[transition-state theory on rev-vdW-DF2//r2SCAN+rVV10 (no better than guessing on published processes)] bare Ru(0001) against SiOCH (modelled by methylated amorphous SiO2 with 2.8 Si-CH3 and 1.4 OH per nm²), initial uptake of tricarbonyl(trimethylenemethane)ruthenium after the inhibitor aniline (100 Pa; a layer with a one-molecule gap in each cell wherever it stays), precursor at 10 Pa (remark: this method missed its lab check on sticking probabilities; first steps on ideal surfaces, not a film's selectivity; one patch of a glass that a learned potential made; the slab may have a lower form; this approach missed its lab check on selectivity; uptake on Ru(0001) may be too high; uptake on SiOCH is rough): log10(R_Ru(0001)/R_SiOCH) for uptake at 150 °C = 11.3